sodium lanthanum tungstate (C2, No. 5), neutral W monovacancy (V_W) (site 1 of 2), 24-atom cell; GGA-PBE (remark: doubtful: it relaxed to a cell whose proportions differ from the given one's by over 8%); total spin magnetic moment of the cell: 2 μ_B; largest local spin magnetic moment μ_spin: 0.423 μ_B
Fe2O3 (R-3c), neutral O vacancy, 40-atom cell; HSEsol; total spin magnetic moment of the cell: 18 μ_B; largest local spin magnetic moment μ_spin: 2.030 μ_B
Se4 Sn1 Zr1 (P-3m1, No. 164), In at the Sn position (In_Sn), 1 in 4; PBE+D3(BJ) (remark: doubtful: the moment doesn't fit the electron count, so bands are partly filled on this k-mesh); total spin magnetic moment of the cell: 0.681 μ_B; largest local spin magnetic moment μ_spin: 0.069 μ_B
ordered In0.8Ga0.2P0.4As0.6 (Cm, No. 8), neutral interstitial H atom (H_i), 30-atom cell; GGA-PBE (remark: doubtful); total spin magnetic moment of the cell: 0.375 μ_B; largest local spin magnetic moment μ_spin: 0.060 μ_B
wurtzite zinc sulfide, N at the S position (N_S), 1 in 18; PBEsol+D3(BJ) (remark: doubtful); total spin magnetic moment of the cell: 0.000 μ_B; largest local spin magnetic moment μ_spin: 0.000 μ_B
ordered InGa0.5Al0.5O3 (P-6m2, No. 187), neutral In monovacancy (V_In), 30-atom cell; GGA-PBE; total spin magnetic moment of the cell: 2.998 μ_B; largest local spin magnetic moment μ_spin: 0.299 μ_B
sodium tetrafluoroaurate (I4/mcm, No. 140), Sn at the Au position (Sn_Au), 1 in 4; LDA; total spin magnetic moment of the cell: 1 μ_B; largest local spin magnetic moment μ_spin: 0.572 μ_B
CuPt-ordered InP0.5As0.5, Pb at the In position (Pb_In) (next to 1 As and 3 P), 1 in 14; r²SCAN (remark: doubtful); total spin magnetic moment of the cell: 0.250 μ_B; largest local spin magnetic moment μ_spin: 0.022 μ_B
Si2N2O (Cmc21), Al substituting for Si, 1 in 12; GGA-PBE (remark: doubtful); total spin magnetic moment of the cell: 0.169 μ_B; largest local spin magnetic moment μ_spin: 0.026 μ_B
fluorite CdF2 (Fm-3m), neutral F interstitial, 24-atom cell; GGA-PBE; total spin magnetic moment of the cell: 1 μ_B; largest local spin magnetic moment μ_spin: 0.446 μ_B
hexagonal lanthanum chloride (P6_3/m, No. 176), neutral Cl monovacancy (V_Cl), 24-atom cell; GGA-PBEsol; total spin magnetic moment of the cell: 1 μ_B; largest local spin magnetic moment μ_spin: 0.117 μ_B
boron nitride (P-6m2, No. 187), neutral N monovacancy (V_N) (site 1 of 2), under -3% of biaxial strain in the (0001) plane, 36-atom cell; rev-vdW-DF2; total spin magnetic moment of the cell: 0.969 μ_B; largest local spin magnetic moment μ_spin: 0.090 μ_B
CuAu-I In0.5Al0.5As, neutral As interstitial (As_i), 32-atom cell; SCAN (remark: doubtful); total spin magnetic moment of the cell: 0.989 μ_B
Al2 Ru1 (I4/mmm, No. 139), Au at the Ru position (Au_Ru), 1 in 9; B3LYP (remark: doubtful); total spin magnetic moment of the cell: 0.000 μ_B; largest local spin magnetic moment μ_spin: 0.000 μ_B
O4 Ta1 Ti1 (I4_1md, No. 109), Pb at the Ti position (Pb_Ti), 1 in 6; HSE; total spin magnetic moment of the cell: 4 μ_B; largest local spin magnetic moment μ_spin: 0.671 μ_B
cesium magnesium chloride (P6_3/mmc, No. 194), S at the Cl position (S_Cl), 1 in 18; r²SCAN; total spin magnetic moment of the cell: 0.999 μ_B; largest local spin magnetic moment μ_spin: 0.519 μ_B
Mn1 Sb2 Se4 (P-1, No. 2), neutral Sb interstitial (Sb_i), 28-atom cell; HSEsol (remark: not the ground state); total spin magnetic moment of the cell: 19 μ_B; largest local spin magnetic moment μ_spin: 4.437 μ_B
Al2 Ga1 Sb3 (P3m1, No. 156), neutral Sb monovacancy (V_Sb) (next to 1 Al and 3 Ga), 24-atom cell; HSE06+D3(BJ) (remark: doubtful); total spin magnetic moment of the cell: 0.500 μ_B; largest local spin magnetic moment μ_spin: 0.051 μ_B
O1-nickel dioxide, neutral Ni monovacancy (V_Ni), 27-atom cell; WC; total spin magnetic moment of the cell: 4 μ_B; largest local spin magnetic moment μ_spin: 0.519 μ_B
ordered In0.25Ga0.25Al0.5N (P-42m, No. 111), C at the N position (C_N), 1 in 16; r2SCAN+D4; total spin magnetic moment of the cell: 1 μ_B; largest local spin magnetic moment μ_spin: 0.350 μ_B
Cs2 Se3 Si1 (C2/m, No. 12), Al at the Si position (Al_Si), 25% Al; GGA-PBE (remark: doubtful); total spin magnetic moment of the cell: 0.000 μ_B; largest local spin magnetic moment μ_spin: 0.001 μ_B
ordered Ge0.25Si0.75O2 (Cmmm, No. 65), neutral Si monovacancy (V_Si) (site 1 of 2), 24-atom cell; GGA-PBEsol (remark: doubtful: the moment doesn't fit the electron count, so bands are partly filled on this k-mesh); total spin magnetic moment of the cell: 3.65 μ_B; largest local spin magnetic moment μ_spin: 0.422 μ_B
monoclinic zirconia, N at the O position (N_O) (4-fold site), 6.25% N; LDA; total spin magnetic moment of the cell: 1 μ_B; largest local spin magnetic moment μ_spin: 0.661 μ_B
ordered AlP0.75As0.25 (I-42m, No. 121), Ge at the As position (Ge_As), under -0.5% of biaxial strain in the (001) plane, 1 in 4; LDA (remark: doubtful); total spin magnetic moment of the cell: 0.190 μ_B; largest local spin magnetic moment μ_spin: 0.025 μ_B